DFT results

ordered ZnGe$_{0.5}$Si$_{0.5}$P$_{2}$ (I-4), temperature: 300, grain: 20, mass of: Si, mass: 70.0; Boltzmann equation in r2SCAN, with Si's mass set to 70; share of the lattice thermal conductivity that is tunnelling between modes at 300 K by the Boltzmann equation in r2SCAN, with one element's mass changed: 0.35 %; share of the heat-carrying phonons' scattering that is by four-phonon collisions at 300 K by the Boltzmann equation in r2SCAN, with one element's mass changed: 7.8 %; free path beyond which half of the heat is carried at 300 K by the Boltzmann equation in r2SCAN, with one element's mass changed: 526.8 nm; lattice thermal conductivity along a at 300 K by the Boltzmann equation in r2SCAN, with one element's mass changed: 40.43 W/(m K); lattice thermal conductivity along b at 300 K by the Boltzmann equation in r2SCAN, with one element's mass changed: 40.43 W/(m K); lattice thermal conductivity along c at 300 K by the Boltzmann equation in r2SCAN, with one element's mass changed: 39.84 W/(m K)
Ba$_{2}$ZnTeO$_{6}$ (Fm-3m), temperature: 300, mass of: O, mass: 4.0; Boltzmann equation in r2SCAN, with O's mass set to 4; share of the lattice thermal conductivity that is tunnelling between modes at 300 K by the Boltzmann equation in r2SCAN, with one element's mass changed: 5.03 %; share of the heat-carrying phonons' scattering that is by four-phonon collisions at 300 K by the Boltzmann equation in r2SCAN, with one element's mass changed: 13.5 %; free path beyond which half of the heat is carried at 300 K by the Boltzmann equation in r2SCAN, with one element's mass changed: 15.0 nm; lattice thermal conductivity along a at 300 K by the Boltzmann equation in r2SCAN, with one element's mass changed: 5.52 W/(m K); lattice thermal conductivity along b at 300 K by the Boltzmann equation in r2SCAN, with one element's mass changed: 5.52 W/(m K); lattice thermal conductivity along c at 300 K by the Boltzmann equation in r2SCAN, with one element's mass changed: 5.52 W/(m K)
MgS (F-43m), temperature: 300, mass of: S, mass: 27.9; Boltzmann equation in r2SCAN, with S's mass set to 27.9; share of the lattice thermal conductivity that is tunnelling between modes at 300 K by the Boltzmann equation in r2SCAN, with one element's mass changed: 0.00 %; share of the heat-carrying phonons' scattering that is by four-phonon collisions at 300 K by the Boltzmann equation in r2SCAN, with one element's mass changed: 12.0 %; free path beyond which half of the heat is carried at 300 K by the Boltzmann equation in r2SCAN, with one element's mass changed: 66.8 nm; lattice thermal conductivity along a at 300 K by the Boltzmann equation in r2SCAN, with one element's mass changed: 43.47 W/(m K); lattice thermal conductivity along b at 300 K by the Boltzmann equation in r2SCAN, with one element's mass changed: 43.47 W/(m K); lattice thermal conductivity along c at 300 K by the Boltzmann equation in r2SCAN, with one element's mass changed: 43.47 W/(m K)
Sr6ZrO8 (Fm-3m), temperature: 300, mass of: O, mass: 70.0; Boltzmann equation in r2SCAN, with O's mass set to 70; share of the lattice thermal conductivity that is tunnelling between modes at 300 K by the Boltzmann equation in r2SCAN, with one element's mass changed: 9.00 %; share of the heat-carrying phonons' scattering that is by four-phonon collisions at 300 K by the Boltzmann equation in r2SCAN, with one element's mass changed: 10.0 %; free path beyond which half of the heat is carried at 300 K by the Boltzmann equation in r2SCAN, with one element's mass changed: 16.4 nm; lattice thermal conductivity along a at 300 K by the Boltzmann equation in r2SCAN, with one element's mass changed: 3.72 W/(m K); lattice thermal conductivity along b at 300 K by the Boltzmann equation in r2SCAN, with one element's mass changed: 3.72 W/(m K); lattice thermal conductivity along c at 300 K by the Boltzmann equation in r2SCAN, with one element's mass changed: 3.72 W/(m K)
ZnIn$_{2}$GeAs$_{4}$ (I-42m), temperature: 300, grain: 20, mass of: Zn, mass: 112.4; Boltzmann equation in r2SCAN+rVV10, with Zn's mass set to 112.4; share of the lattice thermal conductivity that is tunnelling between modes at 300 K by the Boltzmann equation in r2SCAN, with one element's mass changed: 0.77 %; share of the heat-carrying phonons' scattering that is by four-phonon collisions at 300 K by the Boltzmann equation in r2SCAN, with one element's mass changed: 11.3 %; free path beyond which half of the heat is carried at 300 K by the Boltzmann equation in r2SCAN, with one element's mass changed: 291.1 nm; lattice thermal conductivity along a at 300 K by the Boltzmann equation in r2SCAN, with one element's mass changed: 12.27 W/(m K); lattice thermal conductivity along b at 300 K by the Boltzmann equation in r2SCAN, with one element's mass changed: 12.27 W/(m K); lattice thermal conductivity along c at 300 K by the Boltzmann equation in r2SCAN, with one element's mass changed: 11.62 W/(m K)
AuGeAs (C2), temperature: 300, grain: 20, mass of: Au, mass: 74.0; Boltzmann equation in r2SCAN+rVV10, with Au's mass set to 74; share of the lattice thermal conductivity that is tunnelling between modes at 300 K by the Boltzmann equation in r2SCAN, with one element's mass changed: 0.30 %; share of the heat-carrying phonons' scattering that is by four-phonon collisions at 300 K by the Boltzmann equation in r2SCAN, with one element's mass changed: 6.4 %; free path beyond which half of the heat is carried at 300 K by the Boltzmann equation in r2SCAN, with one element's mass changed: 124.8 nm; lattice thermal conductivity along a at 300 K by the Boltzmann equation in r2SCAN, with one element's mass changed: 15.16 W/(m K); lattice thermal conductivity along b at 300 K by the Boltzmann equation in r2SCAN, with one element's mass changed: 27.57 W/(m K); lattice thermal conductivity along c at 300 K by the Boltzmann equation in r2SCAN, with one element's mass changed: 29.58 W/(m K)
MgCd3Se4 (P-43m), temperature: 300, mass of: Cd, mass: 200.6; Boltzmann equation in r2SCAN+rVV10, with Cd's mass set to 200.6; share of the lattice thermal conductivity that is tunnelling between modes at 300 K by the Boltzmann equation in r2SCAN, with one element's mass changed: 3.00 %; share of the heat-carrying phonons' scattering that is by four-phonon collisions at 300 K by the Boltzmann equation in r2SCAN, with one element's mass changed: 32.0 %; free path beyond which half of the heat is carried at 300 K by the Boltzmann equation in r2SCAN, with one element's mass changed: 112.8 nm; lattice thermal conductivity along a at 300 K by the Boltzmann equation in r2SCAN, with one element's mass changed: 4.01 W/(m K); lattice thermal conductivity along b at 300 K by the Boltzmann equation in r2SCAN, with one element's mass changed: 4.01 W/(m K); lattice thermal conductivity along c at 300 K by the Boltzmann equation in r2SCAN, with one element's mass changed: 4.01 W/(m K)
Sc3GaO6 (R-3), temperature: 300, mass of: Ga, mass: 45.0; Boltzmann equation in r2SCAN, with Ga's mass set to 45; share of the lattice thermal conductivity that is tunnelling between modes at 300 K by the Boltzmann equation in r2SCAN, with one element's mass changed: 6.19 %; share of the heat-carrying phonons' scattering that is by four-phonon collisions at 300 K by the Boltzmann equation in r2SCAN, with one element's mass changed: 2.5 %; free path beyond which half of the heat is carried at 300 K by the Boltzmann equation in r2SCAN, with one element's mass changed: 54.8 nm; lattice thermal conductivity along a at 300 K by the Boltzmann equation in r2SCAN, with one element's mass changed: 14.56 W/(m K); lattice thermal conductivity along b at 300 K by the Boltzmann equation in r2SCAN, with one element's mass changed: 14.56 W/(m K); lattice thermal conductivity along c at 300 K by the Boltzmann equation in r2SCAN, with one element's mass changed: 13.25 W/(m K)
scheelite-type YVO$_{4}$, temperature: 300, grain: 20, mass of: Y, mass: 175.0; Boltzmann equation in r2SCAN, with Y's mass set to 175; share of the lattice thermal conductivity that is tunnelling between modes at 300 K by the Boltzmann equation in r2SCAN, with one element's mass changed: 5.13 %; share of the heat-carrying phonons' scattering that is by four-phonon collisions at 300 K by the Boltzmann equation in r2SCAN, with one element's mass changed: 3.1 %; free path beyond which half of the heat is carried at 300 K by the Boltzmann equation in r2SCAN, with one element's mass changed: 35.3 nm; lattice thermal conductivity along a at 300 K by the Boltzmann equation in r2SCAN, with one element's mass changed: 6.75 W/(m K); lattice thermal conductivity along b at 300 K by the Boltzmann equation in r2SCAN, with one element's mass changed: 6.75 W/(m K); lattice thermal conductivity along c at 300 K by the Boltzmann equation in r2SCAN, with one element's mass changed: 5.55 W/(m K)
Dy$_{2}$TeS$_{2}$ (Immm), temperature: 300, mass of: S, mass: 79.0; Boltzmann equation in r2SCAN, with S's mass set to 79; share of the lattice thermal conductivity that is tunnelling between modes at 300 K by the Boltzmann equation in r2SCAN, with one element's mass changed: 2.25 %; share of the heat-carrying phonons' scattering that is by four-phonon collisions at 300 K by the Boltzmann equation in r2SCAN, with one element's mass changed: 21.7 %; free path beyond which half of the heat is carried at 300 K by the Boltzmann equation in r2SCAN, with one element's mass changed: 16.7 nm; lattice thermal conductivity along a at 300 K by the Boltzmann equation in r2SCAN, with one element's mass changed: 4.29 W/(m K); lattice thermal conductivity along b at 300 K by the Boltzmann equation in r2SCAN, with one element's mass changed: 4.08 W/(m K); lattice thermal conductivity along c at 300 K by the Boltzmann equation in r2SCAN, with one element's mass changed: 2.14 W/(m K)
Ca$_{6}$HfS$_{8}$ (Fm-3m), temperature: 300, grain: 20, mass of: S, mass: 16.0; Boltzmann equation in r2SCAN, with S's mass set to 16; share of the lattice thermal conductivity that is tunnelling between modes at 300 K by the Boltzmann equation in r2SCAN, with one element's mass changed: 4.68 %; share of the heat-carrying phonons' scattering that is by four-phonon collisions at 300 K by the Boltzmann equation in r2SCAN, with one element's mass changed: 4.5 %; free path beyond which half of the heat is carried at 300 K by the Boltzmann equation in r2SCAN, with one element's mass changed: 66.7 nm; lattice thermal conductivity along a at 300 K by the Boltzmann equation in r2SCAN, with one element's mass changed: 5.73 W/(m K); lattice thermal conductivity along b at 300 K by the Boltzmann equation in r2SCAN, with one element's mass changed: 5.73 W/(m K); lattice thermal conductivity along c at 300 K by the Boltzmann equation in r2SCAN, with one element's mass changed: 5.73 W/(m K)
Ga2GeO5 (I41/amd), temperature: 300, mass of: Ge, mass: 28.1; Boltzmann equation in r2SCAN, with Ge's mass set to 28.1; share of the lattice thermal conductivity that is tunnelling between modes at 300 K by the Boltzmann equation in r2SCAN, with one element's mass changed: 16.17 %; share of the heat-carrying phonons' scattering that is by four-phonon collisions at 300 K by the Boltzmann equation in r2SCAN, with one element's mass changed: 17.7 %; free path beyond which half of the heat is carried at 300 K by the Boltzmann equation in r2SCAN, with one element's mass changed: 6.9 nm; lattice thermal conductivity along a at 300 K by the Boltzmann equation in r2SCAN, with one element's mass changed: 5.50 W/(m K); lattice thermal conductivity along b at 300 K by the Boltzmann equation in r2SCAN, with one element's mass changed: 5.50 W/(m K); lattice thermal conductivity along c at 300 K by the Boltzmann equation in r2SCAN, with one element's mass changed: 2.30 W/(m K)
margarosanite (Ca$_{2}$PbSi$_{3}$O$_{9}$), temperature: 300, mass of: Pb, mass: 137.3; Boltzmann equation in r2SCAN, with Pb's mass set to 137.3; share of the lattice thermal conductivity that is tunnelling between modes at 300 K by the Boltzmann equation in r2SCAN, with one element's mass changed: 20.53 %; share of the heat-carrying phonons' scattering that is by four-phonon collisions at 300 K by the Boltzmann equation in r2SCAN, with one element's mass changed: 8.2 %; free path beyond which half of the heat is carried at 300 K by the Boltzmann equation in r2SCAN, with one element's mass changed: 25.3 nm; lattice thermal conductivity along a at 300 K by the Boltzmann equation in r2SCAN, with one element's mass changed: 2.07 W/(m K); lattice thermal conductivity along b at 300 K by the Boltzmann equation in r2SCAN, with one element's mass changed: 2.06 W/(m K); lattice thermal conductivity along c at 300 K by the Boltzmann equation in r2SCAN, with one element's mass changed: 1.68 W/(m K)
Zn2GeSe4 (I-42m), temperature: 300, mass of: Zn, mass: 112.4; Boltzmann equation in r2SCAN, with Zn's mass set to 112.4; share of the lattice thermal conductivity that is tunnelling between modes at 300 K by the Boltzmann equation in r2SCAN, with one element's mass changed: 1.10 %; share of the heat-carrying phonons' scattering that is by four-phonon collisions at 300 K by the Boltzmann equation in r2SCAN, with one element's mass changed: 10.0 %; free path beyond which half of the heat is carried at 300 K by the Boltzmann equation in r2SCAN, with one element's mass changed: 109.1 nm; lattice thermal conductivity along a at 300 K by the Boltzmann equation in r2SCAN, with one element's mass changed: 5.19 W/(m K); lattice thermal conductivity along b at 300 K by the Boltzmann equation in r2SCAN, with one element's mass changed: 5.19 W/(m K); lattice thermal conductivity along c at 300 K by the Boltzmann equation in r2SCAN, with one element's mass changed: 7.53 W/(m K)
spinel ZnSc$_{2}$O$_{4}$, temperature: 300, grain: 20, mass of: Sc, mass: 102.9; Boltzmann equation in r2SCAN, with Sc's mass set to 102.9; share of the lattice thermal conductivity that is tunnelling between modes at 300 K by the Boltzmann equation in r2SCAN, with one element's mass changed: 3.21 %; share of the heat-carrying phonons' scattering that is by four-phonon collisions at 300 K by the Boltzmann equation in r2SCAN, with one element's mass changed: 5.4 %; free path beyond which half of the heat is carried at 300 K by the Boltzmann equation in r2SCAN, with one element's mass changed: 116.1 nm; lattice thermal conductivity along a at 300 K by the Boltzmann equation in r2SCAN, with one element's mass changed: 14.65 W/(m K); lattice thermal conductivity along b at 300 K by the Boltzmann equation in r2SCAN, with one element's mass changed: 14.65 W/(m K); lattice thermal conductivity along c at 300 K by the Boltzmann equation in r2SCAN, with one element's mass changed: 14.65 W/(m K)
ordered CuAlTe$_{0.5}$S$_{1.5}$ (C2), temperature: 300, mass of: Al, mass: 69.7; Boltzmann equation in r2SCAN, with Al's mass set to 69.7; share of the lattice thermal conductivity that is tunnelling between modes at 300 K by the Boltzmann equation in r2SCAN, with one element's mass changed: 1.71 %; share of the heat-carrying phonons' scattering that is by four-phonon collisions at 300 K by the Boltzmann equation in r2SCAN, with one element's mass changed: 12.7 %; free path beyond which half of the heat is carried at 300 K by the Boltzmann equation in r2SCAN, with one element's mass changed: 167.1 nm; lattice thermal conductivity along a at 300 K by the Boltzmann equation in r2SCAN, with one element's mass changed: 7.64 W/(m K); lattice thermal conductivity along b at 300 K by the Boltzmann equation in r2SCAN, with one element's mass changed: 6.12 W/(m K); lattice thermal conductivity along c at 300 K by the Boltzmann equation in r2SCAN, with one element's mass changed: 6.90 W/(m K)